First-principles data

Formula & Symmetry & Case & Functional & Mean atomic volume [Å^3/atom] \\
\hline
Fe$_2$Co$_5$Ni & P4/mmm, no. 123 & +2% uniaxial strain along [001] & PET-OMat-S (machine-learned potential) & 11.1 \\
In$_2$GaAlP$_4$ & P3m1, no. 156 & - & PET-MAD-S 1.6 (machine-learned potential) & 23.0 \\